Mo in place of Co at the interface of CoSi2(001) on Si0.5Ge0.5(001), 1.62×10¹⁴ per cm² | HSE06 (remark: the contact is strongly strained; a lone dopant may differ; an idealized interface; the same calculation in r2SCAN failed its lab check) | energy relative to the main interface site (Co site, third atomic layer of CoSi₂): 0.00 eV | energy for Co-site substitution in the CoSi₂ interior with respect to the main interfacial site: 0.18 eV
substitutional Ti on the W site at the WSi₂(110)/Si(001) interface, 1.12 x 10^14 cm^-2 | HSE06 (remark: another sort of site lies lower; an idealized interface; the same calculation in r2SCAN failed its lab check) | interfacial interstitial energy relative to the main interface site: -0.43 eV | solute energy relative to the main interface site (substituted for W, second atomic layer on the WSi₂ side): 0.00 eV | energy for W-site substitution in the WSi₂ interior with respect to the main interfacial site: 0.25 eV
O substituting for As at the Ag(110)/GaAs(110) interface, 2.2 x 10^14 cm^-2 | HSE06 (remark: an idealized interface; the same calculation in r2SCAN failed its lab check on Si and Ge) | energy for As-site substitution in the GaAs interior with respect to the main interfacial site: 1.45 eV | solute energy relative to the main interface site (substituted for As, second atomic layer on the GaAs side): 0.44 eV | relative energy when substituting for As in the first GaAs atomic layer (main interface site = 0): 0.00 eV
4H-SiC(0001)/TiC(111) heterointerface with Co atoms occupying Ti sites, 3.05 x 10^14 cm^-2 | HSE06 (remark: a lone dopant may differ; an idealized interface; the same calculation in r2SCAN failed its lab check on Si and Ge) | relative energy when substituting for Ti in the first TiC atomic layer (main interface site = 0): 0.00 eV | energy for Ti-site substitution in the TiC interior with respect to the main interfacial site: 1.82 eV
NiSi₀.₅Ge₀.₅(101̄)/Si₀.₅Ge₀.₅(111) interface with Te substituted for Ge or Si, 1.88 x 10^14 cm^-2 | r²SCAN (remark: an idealized interface; this method failed its lab check) | energy for Ge-site substitution in the Si₀.₅Ge₀.₅ interior with respect to the main interfacial site: 2.29 eV | energy relative to the main interface site (Ge site, third atomic layer of Si₀.₅Ge₀.₅): 1.44 eV | relative energy when substituting for Ge in the first Si₀.₅Ge₀.₅ atomic layer (main interface site = 0): 0.95 eV | relative energy when substituting for Ge in the first NiSi₀.₅Ge₀.₅ atomic layer (main interface site = 0): 0.00 eV | relative energy when substituting for Si in the first NiSi₀.₅Ge₀.₅ atomic layer (main interface site = 0): 0.44 eV | energy for Ge-site substitution in the NiSi₀.₅Ge₀.₅ interior with respect to the main interfacial site: 1.46 eV
Te incorporated on Ge or Si sites at the boundary between the Ge layer and the underlying Si(111), 1.95 x 10^14 cm^-2 | r²SCAN | ΔE vs. main interface site (Si site, Si interior): 0.00 eV | energy for Si-site substitution in the sixth atomic plane of Si with respect to the main interfacial site: 0.00 eV | dopant energy on the Si lattice site in the third Si atomic layer from the interface, relative to the primary interface site: 0.01 eV | energy at the substitutional site in the second Si atomic layer relative to the main interface site: 0.00 eV | energy change on moving the impurity from the main interface site to a substitutional site in the first silicon atomic layer: 0.05 eV | energy change on moving the impurity from the main interface site to a substitutional site in the first germanium atomic layer: 0.23 eV
Mn_Ga or Mn_In at the In₀.₂₅Ga₀.₇₅As/GaAs(001) interface, 1.56 x 10^14 cm^-2 | r²SCAN | energy for Ga-site substitution in the In₀.₂₅Ga₀.₇₅As interior with respect to the main interfacial site: -0.02 eV
C in place of Si at the interface of SiO2 on Si(111), abrupt model, 1.95×10¹⁴ per cm² | r²SCAN (remark: energies inside the oxide are probably several eV too high; an idealized interface; this method failed its lab check) | energy for Si-site substitution in the SiO₂ interior with respect to the main interfacial site: 5.51 eV
Ga in place of Si at the interface of ZrSi2(010) on Si(001), 1.69×10¹⁴ per cm² | r²SCAN (remark: the contact is strongly strained; a lone dopant may differ; an idealized interface; this method failed its lab check) | ΔE vs. main interface site (Si site, Si interior): 0.84 eV | E(Si site, 7th Si atomic layer) − E(main interface site): 0.73 eV | dopant energy on the Si lattice site in the third Si atomic layer from the interface, relative to the primary interface site: 0.32 eV | energy at the substitutional site in the second Si atomic layer relative to the main interface site: 0.11 eV | energy change on moving the impurity from the main interface site to a substitutional site in the first silicon atomic layer: 0.15 eV | solute energy relative to the main interface site (substituted for Si, second atomic layer on the ZrSi₂ side): 0.00 eV
Sb in place of Si at the interface of Er3Si5(0001) on Si(111), 1.3×10¹⁴ per cm² | r²SCAN (remark: a lone dopant may differ; an idealized interface; this method failed its lab check) | ΔE vs. main interface site (Si site, Si interior): 0.76 eV | energy for Si-site substitution in the sixth atomic plane of Si with respect to the main interfacial site: 0.74 eV | dopant energy on the Si lattice site in the third Si atomic layer from the interface, relative to the primary interface site: 0.73 eV | energy at the substitutional site in the second Si atomic layer relative to the main interface site: 0.57 eV | energy change on moving the impurity from the main interface site to a substitutional site in the first silicon atomic layer: 0.05 eV | solute energy relative to the main interface site (substituted for Si, second atomic layer on the Er₃Si₅ side): 0.00 eV
substitutional Se on the As site at the AlAs/GaAs(001) interface, 1.56 x 10^14 cm^-2 | HSE06 | energy for As-site substitution in the GaAs interior with respect to the main interfacial site: 0.10 eV | relative energy when substituting for As in the first GaAs atomic layer (main interface site = 0): 0.04 eV | solute energy relative to the main interface site (substituted for As, second atomic layer on the AlAs side): 0.00 eV | energy for As-site substitution in the AlAs interior with respect to the main interfacial site: -0.05 eV
Pb replacing Ge or Si at the interface between Si₀.₅Ge₀.₅ and the Si(111) substrate, 1.95 x 10^14 cm^-2 | r²SCAN (remark: the alloy is an ordered stand-in) | ΔE vs. main interface site (Si site, Si interior): 0.05 eV | energy for Si-site substitution in the sixth atomic plane of Si with respect to the main interfacial site: 0.05 eV | dopant energy on the Si lattice site in the third Si atomic layer from the interface, relative to the primary interface site: 0.04 eV | energy change on moving the impurity from the main interface site to a substitutional site in the first silicon atomic layer: 0.00 eV | energy for Si-site substitution in the Si₀.₅Ge₀.₅ interior with respect to the main interfacial site: 0.08 eV | energy for Ge-site substitution in the Si₀.₅Ge₀.₅ interior with respect to the main interfacial site: 0.07 eV
interstitial F at the Al₀.₂₅Ga₀.₇₅As/GaAs(001) interface, 1.56 x 10^14 cm^-2 | r²SCAN | relative energy of an interstitial in the bulk of GaAs (main interface site as zero): 0.61 eV | interfacial interstitial energy relative to the main interface site: 0.00 eV | relative energy of an interstitial in the bulk of Al₀.₂₅Ga₀.₇₅As (main interface site as zero): 0.03 eV
B in place of Si at the interface of TiN(111) on Si(111), 1.95×10¹⁴ per cm² | r²SCAN (remark: a lone dopant may differ; an idealized interface; this method failed its lab check) | ΔE vs. main interface site (Si site, Si interior): 1.97 eV | energy for Si-site substitution in the sixth atomic plane of Si with respect to the main interfacial site: 1.52 eV | dopant energy on the Si lattice site in the third Si atomic layer from the interface, relative to the primary interface site: 0.79 eV | energy at the substitutional site in the second Si atomic layer relative to the main interface site: 0.00 eV | energy change on moving the impurity from the main interface site to a substitutional site in the first silicon atomic layer: 0.31 eV
(101)-oriented NiSi contact on (111)-oriented silicon, with tin substituted for silicon at the interface, 1.95 x 10^14 cm^-2 | r²SCAN (remark: an idealized interface; this method failed its lab check) | ΔE vs. main interface site (Si site, Si interior): 0.54 eV | energy for Si-site substitution in the sixth atomic plane of Si with respect to the main interfacial site: 0.51 eV | dopant energy on the Si lattice site in the third Si atomic layer from the interface, relative to the primary interface site: 0.41 eV | energy at the substitutional site in the second Si atomic layer relative to the main interface site: 0.30 eV | energy change on moving the impurity from the main interface site to a substitutional site in the first silicon atomic layer: 0.35 eV | relative energy when substituting for Si in the first NiSi atomic layer (main interface site = 0): 0.00 eV
interstitial F at the In₀.₅Ga₀.₅P/GaAs(001) interface, 1.56 x 10^14 cm^-2 | HSE06 | relative energy of an interstitial in the bulk of GaAs (main interface site as zero): 0.25 eV | interfacial interstitial energy relative to the main interface site: 0.00 eV | relative energy of an interstitial in the bulk of In₀.₅Ga₀.₅P (main interface site as zero): 0.27 eV